NaPtPb2 (Cmcm), (130) surface
functional: r2SCAN
E_surf: 0.47 J/m^2

Ho3ScO6 (21-31) surface (No. 148)
functional: r2SCAN
E_surf: 1.44 J/m^2

Y3In5O12 (Ia-3d), (110) surface
functional: r2SCAN
E_surf: 1.66 J/m^2

cubic antiperovskite Ca3BiN (110) surface
functional: r2SCAN
E_surf: 0.99 J/m^2

Ba2CaSi4B2O14 (110) surface (No. 121)
functional: r2SCAN
E_surf: 1.21 J/m^2

Fe4Ni15Rh (102) surface (No. 123)
functional: r2SCAN
E_surf: 2.71 J/m^2

ordered ZnTe0.5S0.5 (103) surface (No. 122)
functional: r2SCAN
E_surf: 0.51 J/m^2

OsSn (210) surface (No. 198)
functional: r2SCAN
remark: may be polar
E_surf: 1.19 J/m^2

KIrP (100) surface (No. 64)
functional: r2SCAN+rVV10
E_surf: 0.37 J/m^2

MgTa2N3 (21-30) surface (No. 193)
functional: r2SCAN
E_surf: 2.54 J/m^2

La3Th3Si4 (Amm2), (113) surface
functional: r2SCAN
E_surf: 1.14 J/m^2

ZrRhSb (F-43m), (111) surface
functional: r2SCAN+rVV10
remark: may be polar
E_surf: 2.10 J/m^2

SrZnSn2 (001) surface (No. 63)
functional: r2SCAN
E_surf: 0.49 J/m^2

Ti3GeN2 (10-12) surface (No. 194)
functional: PBEsol
E_surf: 1.91 J/m^2

CePd2Sn2 (101) surface (No. 11)
functional: r2SCAN
E_surf: 1.10 J/m^2

LaSiTe3 (P21/c), (011) surface
functional: r2SCAN+rVV10
E_surf: 0.43 J/m^2